Relaxed structures from a DFT study of an O vacancy near the interface of Al2O3 on Si(001)

They can include metastable forms and reference structures, such as a clean host or a free molecule. Learned potentials proposed many of the starting structures, and made any amorphous part.

A periodic cell (Al108H8O185Si208), relaxed in HSE06:
509
Lattice="10.8885 10.8885 0 -10.8885 10.8885 0 0.0498 0.3116 31.9149" pbc="T T T"
O -1.111 1.775 0.127
O 1.356 4.18 0.131
O -6.882 7.105 0.118
O 4.008 7.1 0.132
O 1.408 15.12 0.094
Si -5.805 5.941 0.542
Si 5.083 5.93 0.541
Si -4.903 10.433 0.507
Si 5.996 10.434 0.512
Si -2.518 2.642 0.619
Si 0.201 5.28 0.612
Si -2.529 13.475 0.552
Si 0.203 16.181 0.551
Si -0.186 0.478 0.741
Si -7.892 8.259 0.712
Si 3.013 8.257 0.73
Si -3.172 8.779 0.674
Si 7.726 8.782 0.673
Si -0.201 11.356 0.679
Si 2.531 14.079 0.732
Si 2.523 3.17 0.756
Si 1.369 6.964 1.837
Si -4.029 12.232 1.843
Si 6.846 12.252 1.843
Si 1.354 17.853 1.818
Si -4.115 6.993 1.863
Si 6.781 6.987 1.851
Si -1.404 9.721 1.893
Si 9.481 9.723 1.909
Si -1.354 15.061 1.897
Si 1.423 1.55 2.046
Si -1.36 4.202 1.975
Si 4.086 4.35 1.991
Si -6.608 9.675 1.998
Si 4.291 9.682 2.008
Si 1.406 12.445 1.991
Si 4.084 15.247 1.99
Si -2.724 5.633 3.221
Si 0.018 8.331 3.191
Si -5.384 13.734 3.159
Si 5.496 13.747 3.166
Si -2.708 16.494 3.18
Si 0.02 19.217 3.191
Si 2.699 5.666 3.335
Si -8.044 11.038 3.276
Si 2.828 11.05 3.252
Si -0.018 13.756 3.343
Si 2.686 16.561 3.322
Si -0.008 2.872 3.382
Si -5.376 8.284 3.388
Si 5.524 8.279 3.385
Si -2.695 11.04 3.36
Si 8.19 11.055 3.36
Si -4.058 4.229 4.571
Si -1.345 6.987 4.591
Si -9.481 9.675 4.575
Si 1.408 9.683 4.566
Si -6.733 12.437 4.618
Si 4.141 12.441 4.609
Si -4.049 15.114 4.554
Si -1.346 17.859 4.571
Si -1.344 1.513 4.717
Si 1.376 4.264 4.677
Si -6.803 6.969 4.688
Si 4.095 6.971 4.691
Si -4.023 9.656 4.713
Si 6.867 9.661 4.71
Si -1.34 12.4 4.701
Si 1.365 15.147 4.653
Si 0.062 0.133 5.982
Si -2.714 2.908 6.005
Si 2.768 2.885 5.985
Si -5.416 5.574 5.969
Si 0.009 5.635 5.994
Si 5.484 5.57 5.962
Si -8.153 8.345 6.005
Si -2.658 8.307 6.034
Si 2.738 8.349 5.998
Si 8.234 8.3 6.019
Si 0.062 11.025 5.977
Si -5.403 11.061 6.007
Si 5.477 11.063 5.998
Si -2.71 13.794 5.995
Si 2.756 13.777 5.976
Si 0.008 16.516 5.983
Si 1.407 1.508 7.341
Si 4.129 4.237 7.338
Si -4.052 6.934 7.345
Si 6.841 6.935 7.339
Si 1.405 12.399 7.338
Si -1.338 15.147 7.347
Si 4.118 15.125 7.337
Si -1.338 4.261 7.354
Si 1.39 6.981 7.356
Si -6.781 9.697 7.354
Si -1.288 9.684 7.355
Si 4.106 9.699 7.35
Si 9.599 9.675 7.351
Si -4.044 12.421 7.368
Si 6.836 12.419 7.366
Si 1.386 17.862 7.354
Si 0.029 2.874 8.693
Si -2.688 5.605 8.725
Si 2.774 5.603 8.69
Si -5.41 8.319 8.696
Si 0.049 8.34 8.724
Si 5.48 8.319 8.689
Si -8.138 11.041 8.72
Si -2.655 11.05 8.703
Si 2.75 11.043 8.717
Si 8.23 11.045 8.696
Si -5.415 13.784 8.711
Si 0.028 13.762 8.692
Si 5.467 13.783 8.709
Si -2.685 16.493 8.72
Si 2.769 16.49 8.693
Si 0.048 19.223 8.723
Si 1.402 4.239 10.033
Si -4.021 9.676 10.042
Si 6.866 9.675 10.04
Si -6.77 12.409 10.044
Si 4.117 12.407 10.043
Si 1.4 15.125 10.036
Si -1.319 1.515 10.088
Si -4.047 4.238 10.07
Si -6.756 6.95 10.07
Si -1.325 6.992 10.058
Si 4.136 6.952 10.067
Si -9.495 9.685 10.098
Si 1.395 9.688 10.098
Si -1.316 12.407 10.093
Si -4.041 15.129 10.07
Si -1.326 17.879 10.059
Si -2.714 2.866 11.438
Si 2.744 2.858 11.392
Si -5.356 5.62 11.444
Si 0.045 5.622 11.37
Si -8.127 8.303 11.425
Si -2.676 8.331 11.445
Si 2.764 8.304 11.421
Si 8.21 8.33 11.444
Si -5.365 11.075 11.367
Si 5.522 11.072 11.365
Si 2.742 13.744 11.392
Si -2.709 13.76 11.441
Si -5.352 16.511 11.442
Si 0.045 16.511 11.372
Si 0.028 0.148 11.478
Si 0.032 11.039 11.479
Si -1.35 4.299 12.699
Si -6.702 9.695 12.671
Si 4.187 9.691 12.671
Si -6.724 15.077 12.691
Si 4.16 15.073 12.693
Si -1.344 15.188 12.706
Si 1.404 1.527 12.812
Si 1.384 6.943 12.778
Si -1.362 9.692 12.85
Si -4.056 12.385 12.831
Si 1.408 12.412 12.816
Si 6.83 12.38 12.832
Si 1.383 17.829 12.783
Si -3.985 6.971 12.852
Si 9.523 9.69 12.851
Si -3.984 17.859 12.854
Si 2.827 5.529 14.003
Si 2.824 16.413 14.009
Si -0.053 2.949 14.052
Si -5.359 8.429 14.101
Si 5.528 8.426 14.104
Si -8.026 11.001 14.059
Si 2.864 10.993 14.062
Si -0.041 13.839 14.056
Si -2.609 5.576 14.222
Si -0.006 8.283 14.163
Si -5.433 13.767 14.165
Si 5.45 13.76 14.164
Si -2.604 16.468 14.224
Si -0.009 19.17 14.165
Si -2.731 11.049 14.266
Si 8.149 11.042 14.272
Si 1.441 4.198 15.345
Si -6.731 6.971 15.256
Si 4.157 6.971 15.261
Si -9.441 9.673 15.356
Si 1.45 9.668 15.363
Si 1.449 15.079 15.362
Si -1.392 1.66 15.512
Si -6.783 12.379 15.548
Si -1.38 12.55 15.51
Si -4.041 15.094 15.526
Si 6.836 15.089 15.523
Si 4.108 12.365 15.553
Si -1.284 6.945 15.674
Si -4.109 9.696 15.698
Si 6.774 9.686 15.71
Si -1.283 17.832 15.682
Si 0.469 0.609 16.388
Si 0.471 11.492 16.397
Si 2.152 2.295 16.546
Si -5.185 5.911 16.639
Si 5.704 5.907 16.64
Si 2.679 8.13 16.622
Si 2.165 13.171 16.561
Si 2.68 19.025 16.608
Si 0.522 5.803 16.751
Si 0.528 16.693 16.759
Si -2.906 8.113 17.013
Si -2.911 13.627 17.033
Si 7.95 13.614 17.032
Si -2.906 18.994 17.024
Si -5.272 11.338 17.065
Si 5.602 11.318 17.089
O 1.575 17.911 17.137
O 1.573 7.014 17.153
O -4.033 6.928 17.264
O -4.032 17.805 17.282
O -3.9 12.284 17.487
O 6.972 12.267 17.499
H 0.163 0.33 17.823
H 4.922 5.346 17.757
O -7.293 8.714 17.791
O 3.593 8.706 17.807
H 0.157 11.201 17.824
H 4.933 16.249 17.772
O 2.147 2.37 18.206
O 0.438 5.035 18.194
O 2.199 13.238 18.223
O 0.458 15.933 18.209
O -2.363 8.758 18.383
O 8.531 8.759 18.387
O -2.618 3.349 18.458
O -2.574 14.233 18.466
O -5.668 11.277 18.695
O 5.21 11.254 18.724
Al 1.079 14.51 19.247
Al 1.063 3.621 19.251
O -9.397 10.029 19.285
O 1.491 10.034 19.29
Al -9.274 11.738 19.27
Al 1.633 11.739 19.286
Al -7.159 8.262 19.447
Al -3.842 11.788 19.383
Al 7.038 11.767 19.401
Al 3.742 8.261 19.465
O 2.498 4.672 19.597
O -5.465 7.595 19.619
O 5.443 7.608 19.622
O -2.088 11.494 19.594
O 8.794 11.491 19.6
O 2.515 15.541 19.61
O 0.363 2.04 19.727
Al 1.163 6.049 19.731
O 0.363 12.934 19.68
O -2.977 5.611 19.839
O -5.476 15.606 19.81
O 5.422 15.565 19.833
Al 1.17 16.924 19.761
Al -2.239 9.64 19.921
Al 8.66 9.626 19.933
O -2.951 16.49 19.867
O 2.248 7.475 20
O 2.253 18.352 19.989
Al -3.27 3.767 20.129
Al -4.636 6.138 20.051
O -0.2 7.205 20.07
Al -3.217 14.657 20.142
Al -4.611 17.038 20.05
O -0.188 18.082 20.099
O -3.98 10.178 20.285
O 6.924 10.156 20.308
O -4.281 13.189 20.299
O 6.577 13.168 20.308
Al 0.859 8.777 20.354
Al -6.418 11.105 20.369
Al 4.473 11.096 20.421
O -7.949 11.964 20.437
Al 0.858 19.66 20.351
O 2.921 11.932 20.505
Al -1.06 1.589 20.644
Al 3.911 4.442 20.569
O 0.274 4.683 20.557
Al -1.033 12.473 20.624
Al 3.916 15.284 20.592
O 0.29 15.55 20.576
Al -1.784 6.65 20.66
O -6.594 9.417 20.659
O 4.301 9.402 20.699
Al -1.748 17.502 20.721
O -0.723 9.611 20.809
O -0.709 20.519 20.814
Al -4.864 8.732 20.942
Al 6.042 8.715 20.972
O -1.833 3.127 21.126
O -2.825 8.117 21.063
O -2.797 18.981 21.082
O -1.795 13.999 21.164
O -6.711 13.936 21.602
O 4.151 13.895 21.653
O -4.758 6.576 21.796
O 6.133 6.595 21.799
O -5.664 11.631 21.897
O 5.264 11.6 21.934
O 3.428 5.495 22.013
O -0.243 11.797 22.028
Al -8 12.783 22.008
Al -5.016 13.392 22.049
O -3.935 14.932 22.05
O 3.426 16.348 22.02
O -0.328 0.926 22.102
Al -0.466 4.517 22.115
O 1.377 9.189 22.121
Al 2.82 12.771 22.064
Al 5.877 13.365 22.072
O 6.942 14.929 22.051
O 1.381 20.045 22.097
O -1.814 5.73 22.201
Al -0.425 15.289 22.15
O -1.783 16.544 22.237
O 1.609 3.128 22.336
O 1.544 13.982 22.392
Al -0.244 10.022 22.517
Al -0.222 20.891 22.535
O -4.688 9.139 22.706
O 6.249 9.128 22.739
Al 4.68 6.455 22.761
Al 4.677 17.32 22.754
Al -2.534 3.12 22.937
Al -2.686 8.438 22.87
Al 8.226 8.416 22.89
Al -4.237 10.931 22.897
Al 6.716 10.918 22.927
O 7.405 12.547 22.901
O -3.529 12.556 22.907
Al 2.189 4.66 22.981
O 0.738 5.636 23.024
Al -2.546 13.992 22.971
Al 2.194 15.503 22.995
Al -3.654 5.568 23.089
Al -3.651 16.44 23.101
O 0.736 16.452 23.068
O -6.895 7.922 23.234
O -0.896 8.309 23.184
O -2.558 10.21 23.229
O -8.723 11.76 23.211
O -0.88 19.126 23.154
O 4.004 7.955 23.258
O 8.398 10.185 23.27
O 2.181 11.752 23.336
Al 0.514 1.93 23.373
O -0.778 3.241 23.363
Al 2.449 8.762 23.407
O -0.802 14.015 23.448
Al 2.432 19.594 23.385
Al 0.434 12.644 23.529
Al 0.025 7.002 23.94
O -3.237 7.151 23.946
Al 0.03 17.841 23.95
O -5.63 13.61 23.969
O 5.337 13.606 23.986
O -5.39 16.432 23.991
O 5.507 16.436 23.997
O -3.227 18.009 23.956
Al -5.925 9.174 24.236
O -0.18 10.841 24.238
O -2.902 4.347 24.291
Al 5.006 9.171 24.272
O -2.913 15.218 24.309
O -0.033 21.518 24.284
O 2.962 4.181 24.482
O -5.162 10.821 24.479
O 5.773 10.812 24.505
O 3.009 15.011 24.464
O 1.477 7.842 24.578
O -7.681 9.761 24.604
O 1.497 18.665 24.576
O 3.241 9.756 24.698
Al -6.145 15.085 24.724
Al 4.779 15.072 24.715
Al -1.792 10.492 24.815
Al 9.21 10.392 24.853
Al -8.835 11.263 24.958
O 1.034 2.069 25.117
Al 2.224 11.313 25.089
Al -5.864 12.284 25.073
Al 5.157 12.302 25.116
O -0.613 6.128 25.332
O 1.093 12.897 25.321
O -0.611 17.018 25.37
Al -2.012 5.051 25.596
Al -3.501 7.695 25.627
Al 7.404 7.651 25.643
O -5.196 8.291 25.618
O 5.715 8.271 25.644
O -7.511 12.396 25.612
Al -2.008 15.942 25.596
O -2.335 9.048 25.679
O 8.606 8.957 25.701
O 3.515 12.444 25.692
Al 2.306 3.059 25.814
Al 2.367 14.002 25.866
Al 1.991 8.406 26.211
O 8.501 11.376 26.163
O -2.402 11.486 26.169
Al 2.003 19.272 26.205
O -3.137 6.125 26.44
O -9.367 10.143 26.408
O 1.475 10.199 26.431
O -3.164 16.967 26.449
O -6.373 15.242 26.498
O 4.539 15.221 26.494
O -5.078 12.877 26.565
O 5.949 12.901 26.598
O 1.863 15.747 26.641
O 1.823 4.849 26.709
O 3.455 7.423 26.764
O -1.016 15.106 26.821
O 3.49 18.294 26.757
O -1.035 4.258 26.854
Al 0.239 5.703 26.909
Al 0.275 16.624 26.943
Al 3.416 5.689 27.075
Al 3.428 16.567 27.063
O 0.761 7.484 27.181
Al 7.438 12.248 27.216
Al -3.583 12.265 27.176
O 0.812 18.385 27.215
Al 8.247 9.745 27.331
Al -2.682 9.791 27.323
Al -5.684 8.119 27.406
Al 5.211 8.113 27.424
O -3.666 8.313 27.625
Al -10.435 10.843 27.633
O -0.048 1.585 27.679
O 7.245 8.283 27.669
Al 0.442 10.908 27.707
O -8.112 13.73 27.668
Al -6.179 13.745 27.706
Al 4.787 13.745 27.696
O 2.806 13.751 27.719
O -0.945 9.793 27.887
O -0.925 20.614 27.924
Al -1.047 2.93 28.047
Al -1.238 13.87 28.002
Al -3.284 6.62 28.153
O -3.856 10.896 28.223
O -2.95 13.541 28.164
O 8.088 13.513 28.216
Al -3.27 17.473 28.169
O -5.188 6.544 28.288
O 5.644 6.537 28.27
O 7.095 10.882 28.253
O -0.259 12.435 28.317
Al -0.257 8.229 28.426
O -6.199 9.407 28.391
O 4.71 9.435 28.377
O -1.451 17.774 28.534
Al -0.251 19.034 28.499
O -1.527 7.075 28.621
Al 1.871 4.189 28.707
O 0.383 5.175 28.738
O 0.51 16.114 28.703
O 3.298 5.263 28.842
O -6.493 12.225 28.799
O 4.476 12.252 28.808
Al 1.92 15.089 28.771
O 3.359 16.144 28.837
O -9.151 10.933 28.94
O 1.814 10.976 28.925
Al -8.238 12.415 28.907
Al 2.745 12.447 28.963
O -5.295 14.66 28.974
O 5.679 14.675 28.962
Al -5.458 10.749 29.134
Al 5.495 10.748 29.132
O -2.81 5.204 29.248
O -2.931 16.113 29.294
Al 4.981 5.394 29.424
Al 5.029 16.282 29.43
Al -3.608 14.528 29.537
Al 7.362 14.517 29.512
Al -1.094 5.669 29.64
Al -1.078 16.3 29.628
O -1.003 14.398 29.685
O 1.663 2.742 29.831
O 0.567 8.635 29.829
O 1.662 13.616 29.849
O 0.48 19.502 29.939
Al -0.011 12.991 30.161
Al -0.037 2.254 30.322
Al -9.565 9.984 30.397
Al 1.404 9.977 30.365
O -5.186 10.903 30.852
O 5.708 10.907 30.858
O 0.408 11.358 31.032
O -5.394 16.459 31.042
O 5.532 16.469 31.049
O -10.497 11.416 31.081
O 7.685 14.143 31.145
O -0.633 5.99 31.245
H -2.699 8.702 31.21
H 8.202 8.719 31.208
O -3.36 14.058 31.161
O -0.621 16.885 31.189
O -8.341 9.62 31.517
O 2.581 9.611 31.519
H -7.553 13.729 31.571
H 3.373 13.752 31.56
O -1.105 12.896 31.893
